Simulation summary

Formula & Space group & Case & Method & Remark & Result \\
\hline
Pb$_{7}$STe$_{6}$ & C2/m & point defect Na$_{Pb}$ (site 4 of 4), on 1 of 21 sublattice sites & r2SCAN & - & energy of substitution -0.45 eV \\
RuSi$_{15}$Ge$_{16}$ & I$\bar{4}$3m & - & HSE06 & - & computed width of the largest electronic gap close to E$_{F}$ 1.172 eV; computed highest occupied to lowest unoccupied eigenvalue gap 1.172 eV \\
Ti2Co7 & - & (001) film, about 12 Å thick, with Ir for the outermost Co & vdW-DF-C09 & - & magnetic moment 0.53 μB/atom \\
ordered Cs$_{0.6}$Rb$_{0.4}$I & - & slab cut parallel to the (100) plane, approximately 8 Å thick, {211} in cubic notation, with potassium replacing the outermost cesium & LDA & - & ionization potential 5.26 eV \\
Pt$_{4}$Au$_{5}$ & I4/mmm & point defect H$_{i}$ (q = 0), supercell of 27 atoms & r²SCAN+rVV10+SOC & - & electronic density of states near the Fermi level (within about 0.4 eV) 0.606 states/eV per atom \\
ordered In$_{0.4}$Ga$_{0.6}$N & Cm & point defect N$_{i}$ (q = 0), supercell of 30 atoms & WC & - & total spin magnetic moment of the cell 1.04 μ_B; maximum spin magnetic moment on a single atom 0.457 μ_B \\
K$_{4}$MnCl$_{6}$ & Im$\bar{3}$m & point defect Vac$_{Cl}$ (q = 0), supercell of 44 atoms & HSE06 & - & computed width of the largest electronic gap close to E$_{F}$ 3.139 eV; computed highest occupied to lowest unoccupied eigenvalue gap 0.971 eV; total spin magnetic moment of the cell 19 μ_B; maximum spin magnetic moment on a single atom 4.619 μ_B \\
Ba$_{3}$Sr$_{3}$ZrO$_{8}$ & C2/m & - & PBEsol & doubtful: two programs disagree under PBEsol & Sr$_{6}$ZrO$_{8}$–Ba$_{6}$ZrO$_{8}$ mixing energy (Fm$\bar{3}$m endmembers as reference) 24.91 meV atom⁻¹ \\